Computed values

Calculations on a copper-for-hafnium substitution in HfSiO₄ in No. 141 (charge -2, spin 1/2, about C2v symmetry, nucleus: Cu with 4 O at 2.06 to 2.11 Å, part of the defect and with the most spin) with DD-PBE0 on HSE06 geometries (remark: transition-metal guests' couplings missed their lab check; the orbital term is left out, and may be large) yield an anisotropic part (A∥ − A_iso)/2 of the ⁶³Cu hyperfine interaction of -311 MHz.

With r2SCAN on HSE06 geometries, we obtain for a substitutional copper dopant in Ge (at the measured lattice, charge -2, spin 1/2, about Cs symmetry, nucleus: Cu with 4 Ge at 2.30 to 2.35 Å, part of the defect, 2.35 Å from the atom with the most spin) (remark: transition-metal guests' couplings missed their lab check; probably depends on the cell's size; sensitive to the k-mesh; rough, as it's sensitive to the k-mesh; the orbital term is left out, and may be large) an anisotropic part (A∥ − A_iso)/2 of the ⁶³Cu hyperfine interaction of 49.1 MHz.